| compound | symmetry | system | theory | result |
|---|---|---|---|---|
| SnSi2CGe2 | Imm2, #44 | - | vdW-DF-cx | density of states within about 0.2 eV of the Fermi energy 0.240 states/eV per atom |
| CoPd3Ni2 | C2/m, #12 | -4.5% uniaxial deformation along [001] | GGA-PBEsol | density of states within about 0.2 eV of the Fermi energy 1.227 states/eV per atom; spin polarization near the Fermi level -75.13 %; max. atomic spin moment ms 1.901 μ_B |
| titanium diselenide | - | two-dimensional structure, cell parameters taken from TiS2 | revPBE | density of states within about 0.2 eV of the Fermi energy 0.348 states/eV per atom |
| BaNi2P2 | I4/mmm, #139 | (001)-plane biaxial strain: +2%, cell clamped out of plane | GGA-PBEsol | density of states within about 0.2 eV of the Fermi energy 0.726 states/eV per atom; total energy per atom referenced to zero strain 8.060 meV per atom; direction-averaged in-plane stress σip (positive for tension) 3.537 GPa |
| RuBi2 | Pnnm, #58 | - | GGA-PBEsol | density of states within about 0.2 eV of the Fermi energy 0.248 states/eV per atom; G_Hill 59.14 GPa; Young's modulus (Voigt–Reuss–Hill average) 149.7 GPa; Hill-averaged Poisson ratio 0.266; polycrystalline longitudinal elastic wave velocity vl 3.894 km/s; transverse elastic wave velocity in the polycrystal 2.200 km/s |
| CoGeH3 | Cmcm, #63 | under 4 GPa | rev-vdW-DF2 | density of states within about 0.2 eV of the Fermi energy 0.375 states/eV per atom |
| FeNiB2 | Imma, #74 | (001)-plane biaxial strain: +4.5% | revPBE | density of states within about 0.2 eV of the Fermi energy 0.478 states/eV per atom; spin polarization near the Fermi level -54.58 %; max. atomic spin moment ms 0.907 μ_B |
| In4P3Cl3 | P-1, #2 | (001)-plane biaxial strain: +2%, cell clamped out of plane | optB88-vdW | density of states within about 0.2 eV of the Fermi energy 0.409 states/eV per atom; total energy per atom referenced to zero strain 5.031 meV per atom; direction-averaged in-plane stress σip (positive for tension) 1.411 GPa |
| CoNiGeSi | P2_1, #4 | - | GGA-PBE | density of states within about 0.2 eV of the Fermi energy 0.445 states/eV per atom |
| TaTi4C5 | R-3m, #166 | (0001)-plane biaxial strain: +1.5%, cell clamped out of plane | GGA-PBE | density of states within about 0.2 eV of the Fermi energy 0.215 states/eV per atom |
| K2PbClF6 | Fm-3m, #225 | under 2 GPa | r²SCAN | density of states within about 0.2 eV of the Fermi energy 0.771 states/eV per atom |
| MnFeCoSn | F-43m | - | GGA-PBEsol | density of states within about 0.2 eV of the Fermi energy 0.803 states/eV per atom; mean magnitude of the group velocity on the Fermi surface 1.590 10⁵ m/s; spin polarization near the Fermi level 70.41 %; max. atomic spin moment ms 2.827 μ_B |